DFT results

| Formula | Space group | Case | expt. | Theory | Result |
|---|---|---|---|---|---|
| Mn3Nb4Ge | No. 229 | spin polarisation off | - | r²SCAN | density 8.56 g/cm³; cohesive energy 4.79 eV/atom; states at Fermi level 1.248 per eV per atom |
| Mo4Nb3Ba6O21 | No. 148 | - | - | r²SCAN | density 6.51 g/cm³; energy above competing phases 26 meV/atom; cohesive energy 6.18 eV/atom |
| Zn2NiSr3Sb4 | No. 2 | - | - | r²SCAN | density 5.54 g/cm³; energy above competing phases 66 meV/atom; cohesive energy 3.08 eV/atom; states at Fermi level 0.14 per eV per atom |
| GaZrAg2 | No. 63 | - | - | r²SCAN | density 8.50 g/cm³; energy above competing phases 104 meV/atom; cohesive energy 3.83 eV/atom; states at Fermi level 0.54 per eV per atom |
| RbKAuBi | P21/m | - | - | r2SCAN+rVV10 | density 6.09 g/cm³; energy above competing phases -5 meV/atom; cohesive energy 2.50 eV/atom |
| RhLu3O6 | No. 148 | - | - | r2SCAN+rVV10 | density 9.24 g/cm³; energy above competing phases 28 meV/atom; cohesive energy 6.79 eV/atom |
| MoSrSiO6 | No. 13 | spin polarisation off | - | r²SCAN | density 4.01 g/cm³; cohesive energy 6.04 eV/atom |
| GeSeS | No. 81 | - | GeSeS (α): density 4 g/cm³ | r2SCAN+rVV10 | density 4.05 g/cm³; energy above competing phases 3 meV/atom; cohesive energy 3.63 eV/atom |